DFT results

With DFT-r2SCAN, we obtain for O7 Ti1 V2 (space group Pa-3, #205) a compression modulus of 68 GPa.
Calculations on Al3 O6 Sc1 (space group Pna21, #33) with DFT-HSE06 yield a calculated bandgap of 6.98 eV.
With DFT-r2SCAN, we obtain for Zr2GeSiSe2 (space group Immm) a volume per atom of 19.0 Å^3/atom.
Calculations on the Er6 Pd2 Ru1 (10-10) surface (space group P-62m, #189) with DFT-r2SCAN yield an electron work function of 2.94 eV.
With r²SCAN+rVV10, we obtain for the Cs4 I13 Os1 Pr6 (110) surface (space group C2/m, #12) a surface energy per unit area of 0.16 J m⁻².
With DFT-r2SCAN, we obtain for Ba1 Li1 Pd1 (space group Pnma, #62) a volume per atom of 26.2 Å^3/atom.
With RPBE, we obtain for the B2 Os2 Pr1 (111) surface (space group Fddd, #70) an adsorption energy of intact N2 (RPBE) of -1.05 eV.
With DFT-r2SCAN, we obtain for H1 Ni8 Si16 (space group Imm2, #44) (treated as non-magnetic) a ρ_calc of 4.78 g/cc and a DOS at E_F of 0.283 per eV per atom.
With DFT-r2SCAN, we obtain for Co4 Mn2 Sb3 Ti1 (space group P42/nmc, #137) a ρ_calc of 8.23 g/cc, an energy relative to the most stable decomposition products of 47 meV/atom, a crystal binding energy relative to isolated atoms of 4.04 eV/atom and a DOS at E_F of 0.43 per eV per atom.
Calculations on Al1 N12 Sc4 Y7 (space group P3m1, #156) with r²SCANh yield a ρ_calc of 5.24 g/cc.
With RPBE, we obtain for the Al2 Ni8 Si1 (116) surface (space group I4/mmm, #139) (slab: large) a C adsorption energy (RPBE) of 1.72 eV, an O adsorption energy (RPBE) of -0.12 eV and a RPBE adsorption energy of C relative to that of O of 1.84 eV.
Calculations on La3 N6 V2 (space group I4/mmm, #139) with DFT-r2SCAN yield a ρ_calc of 6.58 g/cc, an energy relative to the most stable decomposition products of -141 meV/atom, a crystal binding energy relative to isolated atoms of 6.06 eV/atom and a DOS at E_F of 0.25 per eV per atom.
With DFT-r2SCAN, we obtain for F1 Na1 O4 Sr4 (space group I4/m, #87) a ρ_calc of 4.54 g/cc and a crystal binding energy relative to isolated atoms of 4.97 eV/atom.
With DFT-r2SCAN, we obtain for the Ag1 Al1 Se4 Sn1 (211) surface (space group Imma, #74) (remark: may be polar) a surface energy per unit area of 0.33 J m⁻².
Calculations on V_Zn^{0} in Pd12 Sb3 Zn1 (space group P4/mmm, #123) (μ_Zn at the Zn-rich limit) with DFT-r2SCAN yield a defect formation energy of 2.34 eV.
With r²SCAN+U, we obtain for B2 Ni1 O6 Th1 (space group R-3, #148) a ρ_calc of 6.16 g/cc and an energy relative to the most stable decomposition products of 34 meV/atom.
With DFT-r2SCAN, we obtain for In2Ti4V2N5 (space group P-3m1) a max. atomic moment of 0.76 Bohr magnetons, a μ_0M of 0.00 T, a magnitude of the spin polarisation P at the Fermi energy of 0.00 % and a lowest energy among non-FM spin configurations, referenced to FM of -26 meV per magnetic atom.
With DFT-r2SCAN, we obtain for In31CmO48 (space group R-3, #148) (remark: the magnetic order is undecided) a max. atomic moment of 6.36 Bohr magnetons, a μ_0M of 0.08 T and a lowest energy among non-FM spin configurations, referenced to FM of 0.0 meV per magnetic atom.
Calculations on MnGeO4 (space group P42/m) with DFT-r2SCAN yield a weighted surface energy γ̄ (Wulff shape) of 0.90 J m⁻², a proportion of the equilibrium particle surface occupied by the dominant facet type of 69 %, a flatness of the minimum-surface-energy crystal shape of 1, an equilibrium crystal shape (ECS) elongation of 1.73, a Wulff shape sphericity Ψ of 0.84 and a formation energy of a 5-nanometer particle of -1.779 eV/atom.
Calculations on H4 Li2 O6 Se1 (space group C2/m, #12) with r²SCAN+D4 yield a heat of formation of -1.26 eV/atom.
Calculations on the B6 Er1 Ho1 Ta1 (10-13) surface (space group P6mm, #183) with r²SCAN+rVV10 yield a surface energy per unit area of 2.70 J m⁻².
Calculations on Pd1 Pt3 S4 Sn4 (space group P1, #1) with r²SCAN+rVV10 yield a shear modulus G of 65 GPa and a modulus of elasticity of 166 GPa.
Calculations on a neutral Zn vacancy in K2Zn3H8 (space group P21/c) with DFT-r2SCAN yield a change in total cell magnetization due to one vacancy of 0.00 Bohr magnetons.
With the study of a defect (r²SCAN, against HSE06's band edges), we obtain for B on Si's site in SiTe2 (space group I-42d) a dopant formation energy at mid-gap of 1.08 eV.
With r²SCAN+rVV10, we obtain for B2 O4 Ra1 (space group C2/m, #12) a heat of formation of -2.90 eV/atom.
With r²SCAN+U, we obtain for O4 Ta1 V1 (space group I41md, #109) a net spin moment of 0.33 μB/atom.
With DFT-r2SCAN, we obtain for the Cu1 O24 Sc15 (40-41) surface (space group R-3, #148) a surface energy per unit area of 1.10 J m⁻².
Calculations on the (111) surface of NiZn3 (space group Pm-3m) (sites: 2) with RPA, on RPBE's structures (remark: relaxed again to a volume 8% larger than its try's) yield a RPA adsorption energy of CO of -1.02 eV.
Calculations on RhSnF7 (space group Imma) with DFT-r2SCAN yield a shear modulus G of 20 GPa and a modulus of elasticity of 50 GPa.
In the lab, AlTaO4 (alumotantite, Pbcn) shows a density of 7.47 g/cm³. With DFT-HSE06, we obtain for AlTaO4 (aluminium tantalate) (space group P-421m, #113) a calculated direct gap E_g^dir of 4.42 eV, a ρ_calc of 7.32 g/cc and an energy relative to the most stable decomposition products of 46 meV/atom.
With DFT-r2SCAN, we obtain for HfZr2Si (space group P42/n) a shear modulus G of 66 GPa and a modulus of elasticity of 167 GPa.
Calculations on Cs1 Ga1 Te2 (space group I-42d, #122) with r²SCAN+rVV10 yield a heat of formation of -0.83 eV/atom.